Crystal  Symmetry  Case  Method  Remark  Result
In2O3(111) (bixbyite, hydroxylated, bridging OH: 3.4 nm⁻²)  -  C atom (in C4H12NSi; bonded to 3 H and C; one of 2 alike) of the adsorbed product of the step O-H* + SiH2(NEt2)2 → O-SiH2(NEt2)* + HNEt2, at a coverage of 0.56/nm²  r2SCAN ΔSCF on r2SCAN+rVV10 geometries  its lab check passed, but had no case like this; the product may have lower forms  EB(C 1s) (adsorbate-free surface E_vac = 0, calibrated to one experimental line) 289.07 eV
Ga_As defect near the Al2O3/In0.5Ga0.5As(001) interface with cation termination  -  4.7 Å deep in In0.5Ga0.5As from its bottom cation-terminated (001) interface with Al2O3 (interface 2), site with 2 Ga and 2 In nearest neighbors  HSE06 hybrid DFT  one site in one model  net magnetic moment (spin only) in charge state 0 0.00 μ_B; length of the shortest bond formed by the Ga atom, with Ga, in the 0 charge state 2.439 Å; net atomic charge on the Ga atom from IAO population analysis, charge state 0 -0.16 e
the gas-phase protolysis Hf(OH)2I2 + H2O → Hf(OH)3I + HI  -  -  CCSD(T)//ωB97X-D3(BJ)  the same calculation in ωB97M-V missed its lab check on activation energies; its basis overbinds saddles with such heavy atoms, so the barrier is probably too low  ΔH‡(298 K) relative to separated reactants on the singlet surface 20.6 kJ/mol
RhSi  Pnma  Ge on Rh's site  optB86b-vdW on r2SCAN geometries  not checked against measurements  heat of solution of germanium (references: bulk Ge and bulk Rh) 2.93 eV
perovskite CaTiO3 where K substitutes for 1 Ca and Ta substitutes for 1 Ti, per 8 formula units  -  single SQS realization, relaxed to zero stress then held at constant strain, P1 symmetry, a ≤ b ≤ c in the pseudocubic frame, monodomain state at 0 K  DFT-LDA  the same calculation in r2SCAN+rVV10 missed its lab check; the perovskite cell's tilts and polarity may come from its cation order; the cell is polar, so this may be a frozen ferroelectric's response; r2SCAN+rVV10 overestimates undoped CaTiO3's permittivity  mean static relative permittivity 216; static κ along the a axis 160; total (electronic + ionic) dielectric constant along b 383; c-axis static dielectric constant 105
diamond-cubic Ge  -  nearest-neighbor S_Ge–Ga_Ge pair, at the measured lattice, charge 0, spin 1/2, about C3v symmetry, nucleus: Ga with 3 Ge at 2.43 Å and 1 S at 2.52 Å, part of the defect, 4.03 Å from the atom with the most spin  PBEsol on HSE06 geometries  the cell is far too small for this state; sensitive to the k-mesh; the isotropic part lacks core polarization  ⁶⁹Ga isotropic hyperfine coupling 35.6 MHz; axial hyperfine coupling constant b of ⁶⁹Ga (with A∥ = a + 2b) 1.89 MHz
cubic intermetallic OsAl  Pm-3m, cubic  V_Al–P complex, P coordinated by 8 Os and 6 Al, vacancy formation energy included, P from PH3 releasing H2, removed Al referenced to elemental Al  RPBE on rescaled r2SCAN geometries  not checked against measurements  dissolution energy neglecting zero-point vibrations 0.53 eV; solution energy including r2SCAN zero-point energy 0.34 eV
single adatom of Cu on Ta(110) with one quarter of its top-layer sites taken by Sb  -  -  transition-state theory on RPBE with r2SCAN+rVV10's prefactor  not checked against measurements; the adatom is metastable, as it's lower once it enters or rearranges the surface; probably depends on the cell's size; the added element's arrangement is assumed; the prefactor is assumed, and may be tenfold off  exchange rate per path with a surface atom at 25 °C 11 s⁻¹; exchange rate per path with a surface atom at 100 °C 2000 s⁻¹; exchange rate per path with a surface atom at 250 °C 770000 s⁻¹; exchange rate per path with a surface atom at 400 °C 2.1e+07 s⁻¹
4H-SiC  P6_3mc, hexagonal  nearest-neighbor Ti_Si–Sc_Si pair, 4H polytype, charge 0, spin 1/2, on the quasi-cubic site of Si and the quasi-cubic site of Si, about C1 symmetry, nucleus: Si with 4 C at 1.87 to 1.88 Å, 1.87 Å from the atom with the most spin  r2SCAN on HSE06 geometries  the isotropic part lacks core polarization  A_iso(²⁹Si) 25.9 MHz; anisotropic ²⁹Si hyperfine constant b (A∥ = a + 2b) 0.98 MHz
nickel substituted for silicon at the (112)[1-10] symmetrical tilt grain boundary in C11b-structured WSi2  -  Si-site substitution at the loosest site, GB area per solute 0.82 nm²  r2SCAN meta-GGA  not checked against measurements  impurity segregation energy with respect to a substitutional lattice site in bulk WSi2 (negative if bound) -0.38 eV
amorphous In-Zn oxide (In:Zn = 1:1)  -  Zn atom (with a share of the trapped electrons; neighbours O at 1.98 and 1.98 Å; H at 1.67 Å; nearest metal In at 2.57 Å; 1.53 Å from the defect) at an O vacancy with one H 2.0 Å away (charge -1; as H on metal; the missing O was bonded to 3 In and 1 Zn; the metals nearest to the vacant site are Zn at 1.5 Å, In at 2.0 Å, In at 2.3 Å, In at 2.8 Å and In at 3.0 Å)  LAK ΔSCF on r2SCAN geometries  not checked against measurements; a learned potential made the glass; it may ionize in a larger cell; metals trap two of the electrons, and in HSE06 such forms are almost never as stable as charge +1; without the cell's charged background, about 0.2 eV higher per unit of positive charge  Zn 2p binding energy relative to the average for zinc in the defect-free film 0.29 eV
HfF4 + BCl3 → HfClF3 + BCl2F TS (ligand exchange, gas phase)  -  step 2 of 2 along the singlet reaction coordinate  ωB97X-D3(BJ)  -  imaginary frequency magnitude 54 1/cm; sum of Hirshfeld charges on the atoms of the first reactant 0.06 e